Simulation summary

1. α-cristobalite SiO2(101) with 4.9 single silanols per nm², reaction Zr-O-H* + GaMe3 → Zr-O-GaMe2* + CH4 (next cycle's ligand exchange; following O-H* + ZrCl4 → O-ZrCl3* + HCl and then O-ZrCl3* + H2O → O-ZrCl2(OH)* + HCl and then O-ZrCl2(OH)* + H2O → O-ZrCl(OH)2* + HCl and then O-ZrCl(OH)2* + H2O → O-Zr(OH)3* + HCl; the grafted Zr is bonded to one O and one OH of the surface), 1.63 nm² cell: rev-vdW-DF2//r2SCAN+rVV10 (remark: r2SCAN+rVV10 missed its lab check on barriers) E_act (adsorbed reactants → TS) 0.69 eV, ΔE_TS (vs. separated reactants) -0.07 eV, reverse activation energy relative to the adsorbed products 1.41 eV, overall barrier height including desorption, max(E_j − E_i) over all states i and later states j 0.69 eV
2. H2O adsorbed on Si-terminated NbSi2(10-12) precovered with 13.7 O per nm², 1.53 nm² cell: rev-vdW-DF2 (remark: this method missed its lab check on clean surfaces; the surface itself rearranges; the layer rearranges into a lower form than its reference; the layer has a lower arrangement that the search missed; may include a further rebuilding of the surface) ΔE_ads (negative for stable adsorption) -1.08 eV, E_ads − E_ads(clean surface), positive if weaker -0.62 eV
3. the reaction Ni(CH2CHCH2)2* → Ni(CH2CHCH2)(CH2CHCH)* + H* on Ni/Si-terminated NiSi(111) precovered with 2.6 N(CH3)2 per nm², 1.16 nm² cell: harmonic transition-state theory on r2SCAN+rVV10//rev-vdW-DF2 (remark: the same calculation in rev-vdW-DF2 missed its lab check on clean surfaces' barriers; the layer rearranges into a higher form than its reference, and a lower one may exist; may be too fast, as any rise to the separated fragments isn't counted) base-10 logarithm of the forward reaction rate constant in s⁻¹ at 200 °C 6.3, base-10 logarithm of the forward reaction rate constant in s⁻¹ at 300 °C 7.3, base-10 logarithm of the forward reaction rate constant in s⁻¹ at 400 °C 8.0
4. amorphous Ga-Zn-O with Ga:Zn = 2:1, O atom (bonded to 1 Ga and 2 Zn at 1.80 to 2.02 Å), quenched structure 4, no defects: HSE06 on r2SCAN geometries (remark: such values missed their lab check; a learned potential made the glass; the sign means little, as η is near 1) oxygen-17 quadrupolar coupling C_Q -3.30 MHz
5. reaction Ru(CH2CHCHCH2)(PhEt)* → Ru(cyclo[C(CH2CH2)CHCHCHCHCH])(CH2CHCHCH2)* + H* on Ru(10-15) precovered with 5.9 O per nm², 1.69 nm² cell, PhEt: ethylbenzene: harmonic transition-state theory on optB88-vdW//rev-vdW-DF2 (remark: the same calculation in rev-vdW-DF2 missed its lab check on clean surfaces' barriers; the layer rearranges into a higher form than its reference, and a lower one may exist; the search may have missed a lower arrangement of the layer; may be too fast, as any rise to the separated fragments isn't counted) base-10 logarithm of the forward reaction rate constant in s⁻¹ at 200 °C 5.4, base-10 logarithm of the forward reaction rate constant in s⁻¹ at 300 °C 6.5, base-10 logarithm of the forward reaction rate constant in s⁻¹ at 400 °C 7.2, log₁₀ of the reaction probability per gas-surface collision at 300 °C, without blocking by the layer 0.0
6. decomposition of chemisorbed or physisorbed AlH(CH3)2Cl to surface-bound Al(CH3)2Cl and H on Al/Ru-terminated RuAl(110): harmonic transition-state theory on rev-vdW-DF2 (remark: this method missed its lab check on barriers; the saddle is mainly another motion than the bond's breaking; further bonds break past the saddle) base-10 logarithm of the forward reaction rate constant in s⁻¹ at 200 °C 12.1, base-10 logarithm of the forward reaction rate constant in s⁻¹ at 300 °C 12.3, base-10 logarithm of the forward reaction rate constant in s⁻¹ at 400 °C 12.3, log10 of the site-normalized backward rate constant in s⁻¹ at unit coverages, 300 °C 7.6
7. amorphous oxide with a metal composition of In:Ga:Zn = 2:3:1, Ga atom (bonded to 4 O at 1.78 to 1.86 Å), quenched structure 8, no defects: HSE06 on r2SCAN geometries (remark: such values missed their lab check; a learned potential made the glass) ⁷¹Ga C_Q 20.1 MHz
8. Ge(111) whose top-layer Ge atoms each carry one Br, etch step (*Ge)3GeBr + H2O(g) + H2O(g) → (*Ge)3Ge(OH) + HBr(g) + H2O(g) (H2O replacing Br, with a second H2O as the proton's relay), 1.25 nm² surface cell: ωB97M-V//r2SCAN+rVV10 (remark: r2SCAN+rVV10 missed its lab check on barriers; a higher saddle may lie on the way) E(TS) − E(adsorbed state) 1.43 eV, ΔE_TS (relative to the separated reactants) 0.94 eV, reverse activation energy from the adsorbed products 0.87 eV
9. β-Si3N4(0001) slab terminated by 6.0 NH2 and 6.0 NH per square nanometer of surface, Ti atom (in Cl3H5HfN3Ti; bonded to 2 N and 3 Cl, and to N of the surface) of the adsorbed product of the step Hf-N-H* + TiCl4 → Hf-N-TiCl3* + HCl (earlier: HfCl4 binds at N-H and loses Cl as HCl, then NH3 replaces the grafted group's Cl with NH2, releasing HCl (three times)), surface concentration Γ = 0.67 nm⁻²: r2SCAN+rVV10 (remark: the product may have lower forms) Ti-N bond length (min) 1.86 Å, max. Ti-N bond distance 2.09 Å, Ti-Cl bond length (min) 2.23 Å, max. Ti-Cl bond distance 2.54 Å, d(Ti–N_surf) 2.45 Å, Δz above the uppermost heavy atom of the adsorbate-free surface 2.4 Å
10. 2-atom Sn nucleus on a substrate-free MoS2 monolayer with one S vacancy for every 16 top S sites, lowest-energy structure found, unreacted with the surface: DFT (PBEsol) (remark: the same calculation in r2SCAN+rVV10 missed its lab check; each separated part has a vacancy of its own; the flat form isn't level) energy released per atom when isolated adatoms aggregate into the cluster (positive if exothermic) -0.20 eV, ΔE for detaching one adatom to infinite separation on the surface -0.40 eV
11. H-terminated diamond(100)-(2×1), one H per dimer atom, after adsorption of 2.0 HF per nm², reaction HF(g) → HF(surface, split or whole), 1.01 nm² surface cell: HSE06//r2SCAN+rVV10 (remark: r2SCAN+rVV10 missed its lab check on metals; a rebuilt layer, which a real surface needn't reach) average ΔE of reaction over the coverage range from zero to the present coverage 0.51 eV, interval-averaged reaction energy (coverage from 1.0/nm² to the current coverage) -0.27 eV
12. amorphous InGaZnO4 with a surface OH concentration of 6.9 per nm², reaction O-H* + O-GaEt2* → (O)2GaEt* + C2H6 (later ligand exchange; following O-H* + GaEt3 → O-GaEt2* + C2H6; the grafted Ga is bonded to two O of the surface), 1.16 nm² surface cell: rev-vdW-DF2//r2SCAN+rVV10 (remark: not checked against measurements; includes a rearrangement after desorption; one patch of a glass that a learned potential made) ΔE_des of the gaseous product -0.95 eV
13. Ir (iridium) (No. 225), (111) cleavage through a layer of substitutional Se on Ir sites, Se coverage 3.91 atoms nm⁻² or 1 per 4 primitive 1×1 cells, no net cell charge, cleavage through a 2.22 Å interlayer gap, Se on the relaxed free surface after separation: r2SCAN meta-GGA work function φ (of the face with Se) 5.1 eV
14. ligand redistribution ReF6(g) + AlCl3(g) → ReClF5(g) + AlCl2F(g): PBE0-D3(BJ)//ωB97X-D3(BJ) (remark: not checked against measurements; strong spin-orbit coupling is left out) transition-state enthalpy at 298 K relative to the separated reactants, doublet path, step 1 of 2 -1.5 kJ mol⁻¹
15. monoclinic gallium sesquioxide, Ir at the Ga position, octahedral Ga position, charge q = 0, defect density 1e20 cm⁻³, isotropic average: r2SCAN + T-matrix and Boltzmann transport (remark: this method missed its lab check) LTC at room temperature with a 20 nm boundary MFP 5.74 W/m-K, LTC at room temperature with a 100 nm boundary MFP 9.20 W/m-K, LTC at room temperature with a 1000 nm boundary MFP 13.8 W/m-K
16. amorphous In-Ga-Zn oxide (In:Ga:Zn = 5:1:6), O atom (bonded to 1 In and 2 Zn; 3.83 Å from the defect) at an O vacancy (charge 0; the missing O was bonded to 1 In and 3 Zn; nearest metals In at 1.8 Å, Zn at 1.9 Å, Zn at 2.1 Å, Zn at 2.7 Å and Zn at 3.7 Å): LAK on r2SCAN geometries (remark: such values missed their lab check; a learned potential made the glass) oxygen-17 quadrupolar coupling C_Q 3.76 MHz
17. clean MgO(100), ordered monolayer of the phosphonic acid C6H7O3P (R-PO(OH)2 → RPO3H* + H*, R = phenyl, H* on a surface anion), 3.25 × 10¹⁴ molecules/cm², 2 per cell: optB88-vdW on rev-vdW-DF2 geometries (remark: this kind of calculation missed its lab check; such changes were mostly too negative) surface-dipole contribution to the work function change on coating (vacuum-level step, no band bending) 0.34 eV
18. freestanding (011)-oriented HfO2 thin film 6 cation layers thick, cut from the ferroelectric orthorhombic Pca2_1 phase, polarized along c, with F⁻ adsorbates on the positive surface and fluorine substituted for oxygen on the negative, each at a coverage of 1 per 37 Å²: LDA on r2SCAN+rVV10 geometries (remark: not checked against measurements; the bare film is only metastable) total-energy change from the pristine slab per charge pair introduced at the surfaces, with HF as reactant and H2O as product (negative = exothermic) -4.396 eV
19. vacuum-separated Hf0.5Zr0.5O2 (112) slab containing 8 cation planes and constructed from the tetragonal structure (space group P42/nmc), 3.6 x 3.6 x 5.2 Å reference cell for hkl, interleaved Hf and Zr planes, top and bottom surfaces each with 3 HCl adsorbed per 37 Å² cell: PBEsol on r2SCAN+rVV10 geometries (remark: not checked against measurements; it may have no barrier to the lower form; sensitive to the arrangement of H; only metastable) vacuum-level difference ΔE_vac between the two sides (absolute value) 0.15 eV
20. W (Im-3m), randomly placed Cr atoms on W sites, 25.0 per 100 lattice sites: DFT (PBEsol) Fermi-level DOS per atom 0.57 states/(eV atom)
21. reaction [Pb(C6H5O7)(H2O)2]⁻(aq) ⇌ [Pb(C6H4O7)(H2O)]²⁻(aq) + H2O + H⁺(aq), ligand, in any protonation state: citrate: ωB97M-V/C-PCM//B3LYP-D4 with no outer waters and a literature proton hydration energy (remark: the same calculation in ωB97M-V/SMD missed its lab check) dissociation constant (pKa, 25 °C) 11.0
22. Cl-covered In0.5Ga0.5As(110) at a coverage of 11.0 Cl atoms/nm², starting from the clean surface, reaction HCl(g) → Cl(surface) + 1/2 H2(g), 1.46 nm² surface cell: HSE06//r2SCAN+rVV10 (remark: r2SCAN+rVV10 missed its lab check on metals; a rebuilt layer, which a real surface needn't reach; the alloy is an ordered stand-in) average ΔE of reaction over the coverage range from zero to the present coverage -0.49 eV
23. Os (osmium) (No. 194), unsupported (0001) film with a thickness of 1.08 nm, made, slab of 5 atomic layers, ordered O adlayer (7.7 atoms/nm²) on the top surface, 300 K, transport along [1-100]: PBEsol + non-self-consistent spin-orbit coupling on rescaled r2SCAN geometries (remark: not checked against measurements) ballistic Landauer conductance per width 16.2 G₀/nm, specific ballistic conductance G_b/A 1.17 ×10¹⁵ S/m², ratio of ballistic conductance per cross-sectional area to that of the bulk 1.07, CRTA conductivity divided by the bulk value at identical τ 0.736, fraction of the adsorbate-free film's ballistic conductance along the same lattice direction 0.773
24. amorphous In2O3, O atom (bonded to 4 In; 3.61 Å from the defect) at interstitial H (charge +1; as a hydroxyl; nearest metals In at 2.4 Å, In at 2.7 Å, In at 2.8 Å, In at 2.9 Å and In at 3.7 Å): HSE06 on r2SCAN geometries (remark: such values missed their lab check; a learned potential made the glass; the sign means little, as η is near 1) oxygen-17 quadrupolar coupling C_Q 1.64 MHz